Calculated properties

formula, symmetry, system, method, result
InGa4P5, I-4m2, "(100) surface, 3.9 Å film", HSE, ionization potential (IP) 5.85 eV
NiAsO4, I41md, "(100) surface, 9.3 Å film", r²SCAN, work function φ 7.50 eV